Calculated properties

a 4-atom Sb cluster on Cu(100), lowest form found, unreacted with the surface by PBEsol (remark: the same calculation in r2SCAN+rVV10 missed its lab check) => cluster binding energy per atom vs. separated adatoms on the surface (positive = bound) 0.06 eV, E_detach (one atom to an isolated adatom) 0.12 eV, binding energy per atom relative to free atoms (positive = bound) 4.08 eV, E_2 + E_2 − E_N (adsorbed clusters, N the total number of atoms) -0.11 eV
amorphous phase of GeS2, reaction S-S + HCl → S-Cl + H-S of one molecule with one S-S bond, at one 2.06 Å bond picked for a low product, with the attacked S bonded to 1 S and 1 Ge, and the leaving S to 1 S and 1 Ge at an angle of 114° to the bond by PBE0-D3(BJ) on r2SCAN+rVV10 geometries (remark: barely checked against measurements; a learned potential made the glass; probably about 0.2 eV too low, to judge by coupled cluster on molecules) => saddle-point energy (isolated molecule + pristine glass taken as zero) 1.78 eV, E_a (from the molecule's lowest state next to the bond) 2.25 eV
4H-SiC in P63mc, Mg on Si's site next to Si on C's site, 4H polytype, charge -1, spin 1/2, on the quasi-cubic site of C and the quasi-cubic site of Si, about C3v symmetry, nucleus: C with 3 Si at 1.81 to 1.84 Å and 1 Mg at 2.03 Å, 3.17 Å from the atom with the most spin, mean of 3 alike by HSE06 => smallest-magnitude principal value of the ¹³C hyperfine tensor 18.5 MHz, middle principal component of the carbon-13 HFC tensor (ordered by magnitude) 18.5 MHz, largest-magnitude principal value of the ¹³C hyperfine tensor 37.0 MHz, core contribution to A_iso(¹³C) -6.34 MHz
wurtzite GaN in P63mc, Ge on Ga's site next to Li on Ga's site, charge -1, atom: N with 1 Ge at 1.82 Å, 2 Ga at 1.92 Å and 1 Li at 2.09 Å, 1.8 Å from the defect by r2SCAN ΔSCF (remark: such values missed their lab check) => change in nitrogen 1s binding energy from its perfect-crystal value -0.67 eV, initial-state N 1s binding-energy shift with respect to the pristine crystal -0.79 eV, screening contribution to the N 1s binding-energy shift with respect to the pristine crystal 0.12 eV
amorphous Al2O3 between Ru(0001) electrodes, Ru atom (bonded to 9 Ru at 2.56 to 2.73 Å and 1 Al at 2.60 Å; in the electrode's outer plane) in a stack by r2SCAN ΔSCF (remark: atoms' shifts narrowly missed their lab check; one small model of the interface; the stack has a lower, rebuilt form) => Fermi-referenced Ru 3d binding energy of the solid minus the vacuum-referenced value for RuO4 gas -15.61 eV, Ru 3d BE shift vs. the electrode-interior average -0.47 eV
Ge(100)-(2×1), with one H on each dimer atom, after replacing 6.3 H per nm² by Br, reaction H(surface) + 1/2 Br2(g) → Br(surface) + 1/2 H2(g), 1.28 nm² cell by rev-vdW-DF2//r2SCAN+rVV10 (remark: r2SCAN+rVV10 missed its lab check on metals) => coverage-averaged reaction energy, 0 → this coverage -1.27 eV
HfO2 (hafnium oxide) in Pca2_1, orthorhombic, Ta(Hf)-La(Hf) complex, charge -3, spin 1/2, about C1 symmetry, nucleus: Ta with 6 O at 2.00 to 2.39 Å and 1 Hf at 2.93 Å, part of the defect and with the most spin by HSE06 (remark: transition-metal guests' couplings missed their lab check; much of the isotropic part may be the PAW potential's error; the PAW potential made test molecules' isotropic parts too large; the electron may be partly the host's own; the orbital term is left out, and may be large; the isotropic part lacks core polarization; in a test radical the isotropic part was over 25% off the all-electron value) => smallest-magnitude principal value of the ¹⁸¹Ta hyperfine coupling tensor -116 MHz, A(¹⁸¹Ta) principal component (intermediate in magnitude) -224 MHz, largest-magnitude principal value of A(¹⁸¹Ta) -275 MHz
gallium zinc oxide (amorphous, 1 Ga per 1 Zn), O atom (bonded to 1 Ga and 3 Zn; 2.76 Å from the defect) at interstitial H (charge -1; as H on metal; nearest metals Zn at 1.7 Å, Zn at 1.7 Å, Zn at 2.8 Å, Zn at 3.1 Å and Ga at 3.2 Å) by r2SCAN (remark: such values missed their lab check; a learned potential made the glass; usually not the lowest form at this charge) => ¹⁷O quadrupolar coupling constant C_Q 3.11 MHz, quadrupolar asymmetry parameter η_Q 0.73
low-cristobalite SiO2(101) (single-silanol coverage: 4.9 nm⁻²), band of the symmetric C-H stretch of CH3 bonded to Si (3 modes per cell) at the reacting site before the step O-SiMe3* + SiCl4 → O-SiCl3* + SiMe3Cl (earlier: SiMe3(NMe2) binds at O-H and loses NMe2 as HNMe2), 1.6 nm² cell by rev-vdW-DF2 (remark: not checked against measurements) => infrared intensity per cell for polarization perpendicular to the surface 2.5 km/mol
reaction [TeO(OH)2(H2O)] + C2H2O4 ⇌ [Te(C2HO4)(OH)3] + H2O in aqueous solution, ligand, in any protonation state: oxalate by LC-ωPBE-D3(BJ)/SMD//B3LYP-D4 with no outer waters (remark: not checked against measurements, and ωB97M-V/SMD's mean absolute error on binding constants is 9.3 log units) => logarithm of the equilibrium constant (log_10 K) at 25 °C 5.5
W lattice diffusion in bcc Mo by r2SCAN (remark: this method missed its lab check) => activation energy for diffusion (including any defect formation energy) 4.71 eV
gaseous HfI(NMe2)3, name: tris(dimethylamido)iodohafnium by binary-encounter-Bethe (BEB) theory on G0W0 levels//ωB97X-D3(BJ) (remark: not checked against measurements) => k_iz (Maxwellian, T_e = 2 eV) 1.7e-15 m³/s, k_iz (Maxwellian, T_e = 3 eV) 1.1e-14 m³/s, k_iz (Maxwellian, T_e = 5 eV) 6.2e-14 m³/s, k_iz (Maxwellian, T_e = 10 eV) 2.8e-13 m³/s
c-Si, Si(i)-Ge(Si) complex, net spin 1 μB at charge +1 and 0 μB at charge 0, in a metastable form at charge +1 by r2SCAN + one-dimensional multiphonon theory with HSE06 coupling (remark: it has rearranged away from the named sites; one charge is never the lowest (negative U); one vibration describes it poorly; from an extrapolated curve; other routes probably dominate; such values missed their lab check badly, and real capture can be far faster) => σ_n(T = 300 K) for direct multiphonon capture of an electron at a defect of charge +1 1.5e-16 cm²
dissociation of Ru(CH3CH(CH2)CH3)Cl(CO)3* into RuCl(CO)3* and CH3CH(CH2)CH3* on Al/Ru-terminated RuAl(110) by RPBE//rev-vdW-DF2 (remark: this method puts whole depositions too far uphill; a ligand is bound by another atom than usual) => reaction energy relative to isolated adsorbed species, without coadsorbate interactions -0.03 eV
amorphous In-Ga oxide (In:Ga = 1:5), Ga atom (bonded to 4 O; 3.10 Å from the defect) at an O vacancy with one H 3.2 Å away (charge -1; as H on metal; the missing O was bonded to 3 Ga; the metals nearest to the vacant site are Ga at 1.6 Å, In at 1.8 Å, Ga at 2.1 Å, Ga at 3.1 Å and Ga at 3.4 Å) by HSE06 on r2SCAN geometries (remark: such values missed their lab check; a learned potential made the glass; metals trap two of the electrons, and in HSE06 such forms are almost never as stable as charge +1; the sign means little, as η is near 1) => ⁷¹Ga quadrupolar coupling constant C_Q 23.6 MHz
Ru in P6_3/mmc, hexagonal, randomly placed Ar atoms on Ru sites, 6.2 per 100 lattice sites by r2SCAN on PBEsol geometries => N(E_F) 0.86 states/(eV atom)